Computed values

## monoclinic Ru3P4 (ruthenium phosphide) in C2/m, No. 12
r2SCAN+rVV10 results
net magnetization: 0.00 μB/atom

## CuV2S4 in Fd-3m
r2SCAN+rVV10 results
net magnetization: 0.43 μB/atom

## monoclinic ReK2Cl2F4 in C2/m, No. 12
r²SCAN results
net magnetization: 0.00 μB/atom

## GeRuSiO6 in P42nm
r²SCAN results
net magnetization: 0.00 μB/atom

## monoclinic TiW3N4 (titanium tungsten nitride) in C2, No. 5
r²SCAN results
net magnetization: 0.00 μB/atom

## BiOF in I41md
r²SCAN results
net magnetization: 0.00 μB/atom

## ScInSb2 in Pc
r2SCAN+rVV10 results
net magnetization: 0.00 μB/atom

## tetragonal ZrCO4 in I-42m, No. 121
r2SCAN+rVV10 results
net magnetization: 0.00 μB/atom

## Li2Ti3Sb2Te2 in P-3m1
r²SCAN results
net magnetization: 0.00 μB/atom

## Hf3TaFe8 in P3m1
r²SCAN results
net magnetization: 1.27 μB/atom

## monoclinic ZrTa2O7 (zirconium tantalum oxide) in C2/c, No. 15
r2SCAN+rVV10 results
net magnetization: 0.00 μB/atom

## rock-salt silver bromide
r2SCAN+rVV10 results
net magnetization: 0.00 μB/atom

## Ba2CuCoN2 in P42/mnm
r²SCAN results
net magnetization: 0.00 μB/atom

## orthorhombic Sr2Gd2O5 (strontium gadolinium oxide) in Pbam, No. 55
r²SCAN results
net magnetization: 0.00 μB/atom

## hexagonal Co-Rh-Pt compound Co3Rh4Pt in P63/mmc, No. 194
r²SCAN results
net magnetization: 1.16 μB/atom

## monoclinic Ni9Al17O34 (nickel aluminum oxide) in C2/m, No. 12
r2SCAN+U results
remark: the magnetic order is undecided
net magnetization: 0.02 μB/atom